DFT results

1. three-reactant thermal ALD of copper on the Cu(111) facet, with a [CuCl]3 dose, then a NH3 dose, then a H2 dose, doses: 10 Pa for 2 s then 100 Pa for 10 s then 100 Pa for 10 s, with 5 s purges: a mean-field microkinetic model on rev-vdW-DF2 (worse than guessing on published processes) (remark: this model missed its lab check; growth may be false or begin too cold, as the functionals may put it too far downhill; self-limited growth) net Cu growth per cycle (200 °C) 1.6 atoms/nm², net Cu growth per cycle (300 °C) 7.2 atoms/nm², net Cu growth per cycle (400 °C) 7.4 atoms/nm²